formula; case; functional; remark; result
Ti(HI)(NH)I2 adsorbed on TiN(100) exposing both N and Ti atoms; -; rev-vdW-DF2; some starts fell apart, so it may be short-lived; "total net Bader charge summed over the adsorbate atoms -0.48 e; ΔΦ upon adsorption (1 adsorbate per 1.07 nm²) 0.54 eV; largest harmonic frequency of the adsorbed species 3411 cm-1"
tBuCOOH adsorbed on amorphous Si3N4 with 4.3 NH2 and 4.3 NH per nm²; coverage 0.86 per nm², intact; r2SCAN+rVV10; "one small patch, and a learned potential made the glass; the surface is metastable, as it has a lower form"; "q_ads (Bader, net) -0.09 e; vacuum level shift upon adsorption 0.20 eV"
BHN(C(CH3)(NCH3))(CH3) adsorbate on the Ni(111) slab; -; rev-vdW-DF2; -; "total net Bader charge summed over the adsorbate atoms -0.05 e; ΔΦ upon adsorption (1 adsorbate per 0.85 nm²) -1.95 eV; largest harmonic frequency of the adsorbed species 3070 cm-1"
Si-terminated hexagonal MoSi2(10-11) with adsorbed CH2NH2; -; rev-vdW-DF2; the surface itself rearranges; "total net Bader charge summed over the adsorbate atoms -0.58 e; ΔΦ upon adsorption (1 adsorbate per 1.07 nm²) -0.72 eV; largest harmonic frequency of the adsorbed species 3363 cm-1"
H(ads) on Rh(111) predosed with B to 23.8 atoms per nm²; slab area 1.01 × 10⁻¹⁴ cm² per cell; rev-vdW-DF2; "the surface itself rearranges; the layer rearranges into a lower form than its reference; the layer has a lower arrangement that the search missed"; "total net Bader charge summed over the adsorbate atoms -0.51 e; adsorption-induced work function shift Δφ 0.03 eV; largest harmonic frequency of the adsorbed species 2400 cm-1"
BH adsorbed on the Ru (10-15) facet; -; rev-vdW-DF2; -; "total net Bader charge summed over the adsorbate atoms -0.19 e; ΔΦ upon adsorption (1 adsorbate per 1.35 nm²) 0.04 eV; largest harmonic frequency of the adsorbed species 1749 cm-1"
TiBr4 bound to hydroxylated α-Al2O3(0001), areal density of bridging OH 15.3/nm²; undissociated, 0.73 molecules/nm²; r2SCAN+rVV10; -; "q_ads (Bader, net) -0.16 e; vacuum level shift upon adsorption 1.88 eV"
MoCl5 on amorphous SiO2 with 4.1 Si-CH3 groups/nm²; undissociated, 0.69 molecules/nm²; r2SCAN+rVV10; one small patch, and a learned potential made the glass; "q_ads (Bader, net) 0.00 e; vacuum level shift upon adsorption 0.27 eV; adsorbate spin magnetic moment from Hirshfeld partitioning (absolute value) 1.00 Bohr magnetons"
clean anatase TiO2(101) with adsorbed GeCl4; undissociated, 0.86 molecules/nm²; r2SCAN+rVV10; at best metastable, as a reacted form is lower in r2SCAN+rVV10; "q_ads (Bader, net) 0.04 e; vacuum level shift upon adsorption -0.39 eV"
Zr(NMe2)4 adsorbed on Si(100)-(2×1), with one F on each dimer atom; undissociated, 0.85 molecules/nm²; r2SCAN+rVV10; at best metastable, as a reacted form is lower in r2SCAN+rVV10; "q_ads (Bader, net) 0.13 e; vacuum level shift upon adsorption -1.46 eV"
N adatom on Ir(111) precovered with 7.8 CH per nm²; slab area 1.03 × 10⁻¹⁴ cm² per cell; rev-vdW-DF2; -; "total net Bader charge summed over the adsorbate atoms -0.71 e; adsorption-induced work function shift Δφ 0.08 eV; largest harmonic frequency of the adsorbed species 595 cm-1"
AlMe3 adsorbed on bare InAs(110); coverage 0.64 per nm², intact; r2SCAN+rVV10; -; "q_ads (Bader, net) 0.05 e; vacuum level shift upon adsorption 0.05 eV"
Al(CH3)F adsorbed on NiAl(110) exposing both Al and Ni atoms; -; rev-vdW-DF2; -; "total net Bader charge summed over the adsorbate atoms 0.27 e; ΔΦ upon adsorption (1 adsorbate per 0.94 nm²) -0.16 eV; largest harmonic frequency of the adsorbed species 3016 cm-1"
HBr adsorbed on I-precovered Mo(110) with 6.2 I atoms per nm²; slab area 1.12 × 10⁻¹⁴ cm² per cell; rev-vdW-DF2; -; "total net Bader charge summed over the adsorbate atoms -0.13 e; adsorption-induced work function shift Δφ -0.04 eV; largest harmonic frequency of the adsorbed species 1379 cm-1"
HfCp(NMe2)3 adsorbed on AlN(0001), with NH2 on three in four of the top Al atoms and NH3 on the rest; undissociated, 1.00 molecules/nm²; r2SCAN+rVV10; the slab has an unscreened polarization field; "q_ads (Bader, net) -0.01 e; vacuum level shift upon adsorption -0.03 eV"
WF6 on clean W(110); undissociated, 0.88 molecules/nm²; r2SCAN+rVV10; at best metastable, as a reacted form is lower in r2SCAN+rVV10; "q_ads (Bader, net) -1.28 e; ΔWF on adsorption 0.55 eV"
atomic Ti adsorbed on Si-terminated C49-TiSi2(021) (axes a < c < b); -; rev-vdW-DF2; -; "total net Bader charge summed over the adsorbate atoms 0.95 e; ΔΦ upon adsorption (1 adsorbate per 1.36 nm²) -0.40 eV; largest harmonic frequency of the adsorbed species 237 cm-1"
H2S adsorbed on amorphous HfO2 with 6.7 F per nm²; undissociated, 0.84 molecules/nm²; r2SCAN+rVV10; "one small patch, and a learned potential made the glass; the surface is metastable, as it has a lower form"; "q_ads (Bader, net) 0.11 e; vacuum level shift upon adsorption -0.45 eV"
atomic fluorine on the bare GaN(10-10) surface; 1.01/nm² coverage; r2SCAN+rVV10; -; "q_ads (Bader, net) -0.75 e; vacuum level shift upon adsorption 0.61 eV; adsorbate spin magnetic moment from Hirshfeld partitioning (absolute value) 0.01 Bohr magnetons"
CoO(tmeda) adsorbed on Co(0001); tmeda: tetramethylethylenediamine; rev-vdW-DF2; -; "total net Bader charge summed over the adsorbate atoms -0.28 e; ΔΦ upon adsorption (1 adsorbate per 1.33 nm²) -1.76 eV; largest harmonic frequency of the adsorbed species 3030 cm-1"
CHNH2 adsorbed on CoSi2(110) exposing both Co and Si atoms; -; rev-vdW-DF2; -; "total net Bader charge summed over the adsorbate atoms -0.65 e; ΔΦ upon adsorption (1 adsorbate per 1.21 nm²) -0.75 eV; largest harmonic frequency of the adsorbed species 3447 cm-1"
WCl6 adsorbed on bare cubic TaN(100), distorted; coverage 0.65 per nm², intact; r2SCAN+rVV10; "the thin slab distorts; the surface is metastable, as it has a lower form; at best metastable, as a reacted form is lower in r2SCAN+rVV10"; "q_ads (Bader, net) -1.45 e; ΔWF on adsorption 1.85 eV; adsorbate spin magnetic moment from Hirshfeld partitioning (absolute value) 1.88 Bohr magnetons"
Ni(MeCp)2 adsorbed on bare Cu(111); undissociated, 1.14 molecules/nm²; r2SCAN+rVV10; -; "q_ads (Bader, net) 0.09 e; ΔWF on adsorption -1.41 eV; adsorbate spin magnetic moment from Hirshfeld partitioning (absolute value) 1.71 Bohr magnetons"
SiMe3(NHSiMe3) adsorbed on bare NiSi(010), in the setting Pnma, whose b is the shortest axis; undissociated, 0.44 molecules/nm²; r2SCAN+rVV10; "the thin slab distorts; the surface is metastable, as it has a lower form; at best metastable, as a reacted form is lower in r2SCAN+rVV10"; "q_ads (Bader, net) -0.05 e; ΔWF on adsorption -0.99 eV"
CF2 on (2×1) Si0.5Ge0.5(100) with the dimer dangling bonds saturated by hydrogen, one H per dimer atom; undissociated, 0.82 molecules/nm²; r2SCAN+rVV10; "one random arrangement of the alloy; at best metastable, as a reacted form is lower in r2SCAN+rVV10"; "q_ads (Bader, net) -0.03 e; vacuum level shift upon adsorption -0.15 eV"